Computed values

## MoSi2 (C11b), (112)[1-10] symmetric tilt GB, Zn on Si site, one segregated atom for every 0.82 nm² of boundary
RPBE results
remark: not checked against measurements
Rice-Wang change in work of separation per solute atom, solute at its most stable site on either fracture surface (negative if embrittling): -0.37 eV

## fluorinated α-Al2O3(0001), with 15.3 F per nm², reaction Al* + F* + CH3OH(g) → Al(OCH3)* + HF(g) at a top Al atom (originally bonded to 3 O and 3 F), 1.37 nm² cell
rev-vdW-DF2//r2SCAN+rVV10 results
remark: not checked against measurements
ligand uptake energy (negative = exothermic): 0.12 eV

## pristine Cu(111), surface Cu atom (bonded to 9 Cu, and to F of the adsorbate; 0.1 Å above the adsorbate-free surface's top heavy atom; one of 2 alike) beside intact adsorbed HfF4, at a coverage of 1.14/nm²
r2SCAN on r2SCAN+rVV10 geometries results
Bader atomic charge q(Cu) in the electronic ground state: 0.17 e
final-state Bader charge of Cu, including the core-hole charge: 0.67 e

## monoclinic HfO2 [P21/c], interstitial O, charge -1, spin 1/2, about C1 symmetry, nucleus: Hf with 8 O at 2.05 to 2.32 Å, 2.18 Å from the atom with the most spin
PBEsol on HSE06 geometries results
remark: this charge is never the stable one; the isotropic part lacks core polarization
isotropic component of the ¹⁷⁷Hf hyperfine tensor: -16.3 MHz
axial part (A∥ − A_iso)/2 of the ¹⁷⁷Hf hyperfine tensor: -0.49 MHz

## the reaction Al(CH3CH(CH2)CH3)(acac)* → Al(CH3CH(CH2)CH3)* + acac* on Al/Sc-terminated Al3Sc(111), acac: acetylacetonate
harmonic transition-state theory on r2SCAN+rVV10//rev-vdW-DF2 results
remark: the same calculation in rev-vdW-DF2 missed its lab check on barriers; DFT didn't follow the whole path
decadic logarithm of the forward rate coefficient in s⁻¹ at 200 °C: 6.9
decadic logarithm of the forward rate coefficient in s⁻¹ at 300 °C: 7.9
decadic logarithm of the forward rate coefficient in s⁻¹ at 400 °C: 8.7
log10 of the backward rate constant in site⁻¹ s⁻¹ at 300 °C and unit coverages: 7.7

## amorphous InGaZnO_x (In/Ga/Zn molar ratio 3/1/2), Zn atom (bonded to 4 O at 1.92 to 2.05 Å), pristine, quenched model 6
r2SCAN with semicore states results
remark: such values missed their lab check; a learned potential made the glass
⁶⁷Zn NMR quadrupolar coupling parameter C_Q: -18.1 MHz

## peroxide O-O dimer (self-trapped holes, defect charge +2) in amorphous In-Zn-O (1:2 In:Zn), on atoms within a few Å of an O site at the VBM, initial O–Zn bond lengths 1.93, 1.97, 2.00 and 2.03 Å
HSE06 (relaxed in HSE06) results
remark: a learned potential made the glass; not checked against measurements, and a related check on crystals missed; one site in one model
effective U parameter (correlation energy): -0.84 eV

## TaN [P-6m2], Al randomly substituted for Ta, Ta-site fraction 24%, overall site fraction 11.8/100, no phonons, direction-averaged
LDA + Kubo-Greenwood on PBEsol geometries results
remark: not checked against measurements; unreliable and perhaps mostly an artifact, as the method gives even the perfect crystal a sizable resistivity; the host has few or slow carriers, so it may be off severalfold
residual resistivity ρ0: 394 micro-ohm cm
residual resistivity per unit defect concentration: 33 μΩ cm per % of sites

## amorphous In-Ga oxide (In:Ga = 1:2), In atom (neighbours O at 2.09, 2.09, 2.13, 2.16 and 2.21 Å; nearest metal Ga at 3.11 Å; 3.81 Å from the defect) at an O vacancy (charge +1; the missing O was bonded to 4 In; nearest metals In at 2.2 Å, In at 2.3 Å, In at 2.3 Å, Ga at 3.3 Å and Ga at 3.6 Å)
HSE06 on r2SCAN geometries results
remark: a learned potential made the glass; it may ionize in a larger cell; this form is never the stable one in HSE06
l = 0 component of the spin population in the atom's PAW augmentation sphere: 0.004 electrons
spin-up minus spin-down p occupancy of the atom's PAW sphere: 0.000 electrons
d-projected spin population within the atomic PAW sphere: 0.001 electrons

## a shorted capacitor of polar (Pca21) HfO2 (001) between B-ended ZrB2(0001) electrodes, 8 cation planes thick, AlB2-type ZrB2 strained to fit the film, abrupt single-domain model, polarization counted from cubic fluorite, at the interface that the polarization points toward
r2SCAN+rVV10 results
remark: not checked against measurements; the film reconstructed here
O(film)–B(electrode) contacts per unit interface area: 6.4 per nm²
shortest contact distance between film O and electrode B atoms: 1.54 Å
mean interfacial bond length between film O and electrode B: 1.57 Å
Hf(film)–B(electrode) contacts per unit interface area: 35.7 per nm²
shortest contact distance between film Hf and electrode B atoms: 2.44 Å
mean interfacial bond length between film Hf and electrode B: 2.70 Å

## atomic H adsorbed on Ru(0001) precovered with 5.9 C2H5 per nm², 1.02 nm² cell
rev-vdW-DF2 results
net charge of the adsorbed species by Bader analysis: -0.26 e
work function change upon adsorption, ΔΦ: -0.04 eV
highest harmonic wavenumber of the adsorbate: 1134 cm⁻¹

## tetragonal (P42/nmc) Hf0.5Zr0.5O2 doped with 6.25 at.% Ge (cation basis), lattice-matched to the polar phase's (111) plane under -3% biaxial strain, own minimum-energy orientation, cation disorder from a single Hf15Zr15Ge2O64 SQS
r2SCAN+rVV10 results
remark: the tetragonal cell is distorted, and is tetragonal only on average
average volume per cation: 33.25 Å^3
half the trace of the in-plane stress tensor (tensile positive): -3.0 GPa

## the second intermediate in the aqueous cleavage of the Si-Si bond of SiHF2-SiH3 (a cluster model of silicon) by OH⁻, 3 further explicit waters, etchant at 1 mol/L, associative path; at this point: with the bond broken and a new group on the center
ωB97M-V/SMD//B3LYP-D4 results
charge of the central Si in Knizia's intrinsic atomic orbital scheme: 1.80 e
IAO partial charge of the leaving silicon atom: -0.29 e
Wiberg bond index (WBI) for the new Si-O bond: 0.86

## Pt2Si [I4/mmm], Pt_i defect, most favourable hollow-site position identified, excluding dumbbell configurations
PBEsol + dilute-defect thermodynamics results
remark: not checked against measurements
effective defect formation energy E_f,eff from the local Arrhenius slope of concentration at 300 °C, stoichiometric compound: 2.48 eV
effective formation energy at 300 °C with 0.2 at.% excess Pt: 1.83 eV
effective formation energy at 300 °C with 0.2 at.% excess Si: 3.40 eV

## substitutional N on the O site in amorphous Ga-Zn-O (Ga:Zn = 1:1), on a threefold-coordinated O site with Ga (1.80, 1.83 Å) and Zn (1.95 Å) neighbors in the pristine host
r²SCAN results
remark: a learned potential made the glass; not checked against measurements, and a related check on crystals missed; one site in one model
reaction energy Er for occupying the vacant O site from ½N2 (charge state going from 0 to -1, electron chemical potential at the CBM, negative if downhill): 0.42 eV
reaction energy Er for occupying the vacant O site from ½N2 (charge state going from +2 to -1, electron chemical potential at the CBM, negative if downhill): -0.43 eV

## lone Ru adatom on stepped Ir(111) at the B step (triangular microfacet)
r2SCAN+rVV10 results
remark: this method missed its lab check on metal adatoms; the program warned about an electronic state; functionals disagree on its spin
step-foot adsorption energy, E_ads = E(slab+atom) − E(slab) − E(atom): -6.040 eV

## VSi2 [P6_222], vanadium-on-Si antisite
PBEsol + dilute-defect thermodynamics with r2SCAN vibrations results
remark: not checked against measurements
log₁₀ of the thermal-equilibrium defect concentration per lattice site at 400 °C at exact stoichiometry: -14.9
log₁₀ of the thermal-equilibrium defect concentration per lattice site at 400 °C for an 0.2 at.% Si excess: -33.1
log₁₀ of the thermal-equilibrium defect concentration per lattice site at 400 °C for an 0.2 at.% V excess: -2.7

## monoclinic (P21/c) ZrO2 with Zn on 3.12% of the cation sites and compensating vacancies on 1.56% of the O sites, stress-free, one quasi-random Zr31ZnO63 cell
r2SCAN+rVV10 results
remark: not checked against measurements
B_VRH: 174 GPa
G_VRH: 88 GPa

## ZnTe [F-43m], Hf_Zn defect
DD-RSH-CAM results
300 K emission peak width (FWHM) for capture of a CBM electron by the +2 charge state: 0.23 eV

## gas-phase reaction TeMe(NiPr2) → TeMe + NiPr2
a collision-limit estimate on PBE0-D3(BJ) results
remark: not checked against measurements; spin-orbit coupling is treated only roughly
upper-bound log10 k(p→∞) at 200 °C, with k in s⁻¹: 1.5
upper-bound log10 k(p→∞) at 300 °C, with k in s⁻¹: 4.6
upper-bound log10 k(p→∞) at 400 °C, with k in s⁻¹: 6.8

## Hf single atom + V_Se(top) + V_Se(bottom), nearest pair, in free-standing 1T-PtSe2 monolayer
r2SCAN+rVV10 results
remark: not checked against measurements; a lower state that displaces an atom of the sheet isn't counted
permeation barrier across the sheet, referenced to the lowest-energy site: 1.12 eV

## SiH3(NEt2) adsorbed on bare NiAl(110), molecular adsorption, coverage 1.08 nm⁻²
vdW-DF2 results
d_min(Si_ads-Ni_surf): 2.34 Å

## gas-phase dissociative electron attachment e⁻ + Hacnac → acnac⁻ + H, parent molecule: 4-methylamino-3-penten-2-one, acnac: the neutral radical of the 4-methylamino-3-penten-2-onato ligand
ωB97M-V//ωB97X-D3(BJ) results
remark: not checked against measurements
Eth (thermochemical, 0 K): 1.79 eV

## SnO2 (space group P42/mnm) with 1.56% of the O atoms replaced by Cl (8.6×10²⁰ cm⁻³), ordered neutral dopants, lattice constants fixed at pristine r2SCAN values, dopant site symmetry mm2, SOC neglected
r²SCAN results
remark: not checked against measurements; another form is close in energy, and other methods may prefer it
electron–dopant scattering potential (rms matrix element × cell volume) for states 0.66 Å⁻¹ apart and 1.28 eV from the band edge: 46 eV Å³

## monoclinic P21/c Hf0.5Zr0.5O2 co-doped with La (12.5%) and Ta (12.5%) on the cation sublattice, unstressed, disorder represented by a single Hf12Zr12La4Ta4O64 quasirandom cell
r2SCAN+rVV10 results
theoretical density: 8.093 g cm⁻³
ω_eff of the polar phonons: 317 cm⁻¹

## the reactant complex of the gas-phase reaction NH3 + Si(OH)3(Si(OH)3) → SiH(OH)3 + Si(OH)3(NH2), singlet; second reactant: a molecular model of an oxygen vacancy, which is an Si-Si bond; surface modeled: silica
ωB97X-D3(BJ) results
Si-N bond distance (bond that forms during the reaction): 3.71 Å
MBO(Si–N) for the bond formed during the reaction: 0.00

## Lu2Ir3Si5 [Ibam], at the r2SCAN equilibrium geometry, lattice constants ordered c < a < b
LAK results
Fermi velocity averaged over the Fermi surface: 4.06 ×10⁵ m/s

## Si-I, Te_Si–V_Si center, charge -1, spin 1/2, about Cs symmetry, nucleus: Si with 4 Si at 2.36 to 2.39 Å, 4.05 Å from the atom with the most spin, mean of 2 alike
HSE06 results
remark: the isotropic part lacks core polarization
eigenvalue of A(²⁹Si) closest to zero: -21.4 MHz
intermediate-magnitude principal value of the ²⁹Si hyperfine tensor: -22.2 MHz
silicon-29 hyperfine interaction along the principal axis of strongest coupling: -33.8 MHz

## dissociative ionization of gaseous CrOCl3 into CrCl3 + O⁺ + 2 e⁻ by electron impact
ωB97M-V//ωB97X-D3(BJ) results
remark: not checked against measurements; unsure, as CCSD(T) disagrees
Eth (thermochemical, 0 K): 17.32 eV

## freestanding (010)-oriented ZrO2 thin film 6 cation layers thick, cut from the ferroelectric orthorhombic Pca2_1 phase, top and bottom surfaces each with 3 adsorbed H2O per 27 Å² cell, polar direction c
one-shot HSE06 on r2SCAN+rVV10 orbitals and geometries results
remark: this method missed its lab check; some molecules are loosely bound and turn easily; sensitive to the arrangement of H; the k-mesh can miss a band edge
ionisation potential from the bulk valence band maximum averaged over the two faces: 7.11 eV

## OBO adsorbate on Mo(321)
rev-vdW-DF2 results
remark: this method missed its lab check
formation energy referenced to gas-phase H2O, BH3 and H2: -4.89 eV

## gaseous BH3(AsH3), name: (arsine)trihydridoboron
binary-encounter-Bethe (BEB) theory on Hartree-Fock orbitals with an ωB97M-V threshold results
remark: not checked against measurements
total electron-impact ionization cross section Q_ion(12 eV): 0.123 Å²
total electron-impact ionization cross section Q_ion(15 eV): 1.20 Å²
total electron-impact ionization cross section Q_ion(20 eV): 3.33 Å²
total electron-impact ionization cross section Q_ion(30 eV): 6.12 Å²
total electron-impact ionization cross section Q_ion(50 eV): 7.96 Å²
total electron-impact ionization cross section Q_ion(70 eV): 8.09 Å²